Simulation summary

r2SCAN+rVV10 gives the band of the rock of CH3 bonded to N (the 3rd highest in wavenumber of 4 such; 2 modes per cell) at the reacting site after the step O-H* + SiMe2(NMe2)2 → O-SiMe(NMe2)2* + CH4 on hydroxylated α-cristobalite SiO2(101) (single silanols, 4.9 OH/nm²) (1.6 nm² cell) (remark: such values missed their lab check in r2SCAN+rVV10; the product may have lower forms) a harmonic wavenumber of the lowest mode in the band of 1165 cm^-1 and an upper end of the band's harmonic frequency range of 1175 cm^-1.
r2SCAN+rVV10 predicts that the band of the bend of GeH bonded to three Si (2 modes per cell) at the reacting site after the step SnH4(g) → SnH3* + H* (at neighbouring atoms of two dimers in one row (bare Ge and bare Ge)) on clean 2×1-reconstructed Si(001) surface (2.4 nm² cell) (remark: the product may have lower forms) has a harmonic wavenumber of the lowest mode in the band of 568 cm^-1 and an upper end of the band's harmonic frequency range of 578 cm^-1.
r2SCAN+rVV10 gives the band of the umbrella of CH3 bonded to N (2 modes per cell) at the reacting site before the step NMe2* + H* → HNMe2 (earlier: HNMe2 dissociates at a bond to H) on bare Rh(111) (1.0 nm² cell) (remark: such values missed their lab check in r2SCAN+rVV10) a harmonic wavenumber of the lowest mode in the band of 1411 cm^-1 and an upper end of the band's harmonic frequency range of 1437 cm^-1.
r2SCAN+rVV10 predicts that the band of the antisymmetric N-H stretch of weakly hydrogen-bonded NH2 bonded to Si (2 modes per cell) at the reacting site after the step N-MoF5* + NH3 → N-MoF4(NH2)* + HF (earlier: MoF6 binds at N-H and loses F as HF; one surface proton had also moved) on β-Si3N4(0001) with 6.0 NH2 and 6.0 NH per nm² (1.5 nm² cell) (remark: such values missed their lab check in r2SCAN+rVV10; the product may have lower forms) has a harmonic wavenumber of the lowest mode in the band of 3592 cm^-1, an upper end of the band's harmonic frequency range of 3617 cm^-1, a harmonic infrared absorption frequency for surface-normal polarisation of 3610 cm^-1 and a harmonic wavenumber for an electric field parallel to the surface of 3601 cm^-1.